Calculated properties

The V$_\text{B}$-Si$_\text{B}$ associate in cubic boron arsenide in F-43m (charge -2, atom: As with 2 B at 2.08 Å and 1 Si at 2.26 Å, 1.8 Å from the defect) was studied in HSE06 ΔSCF on r2SCAN geometries (remark: such values missed their lab check; one k-point can split like atoms by about 0.3 eV), where its As 3d core-electron binding energy shift (ΔCEBE) relative to the pristine lattice equals -1.80 eV.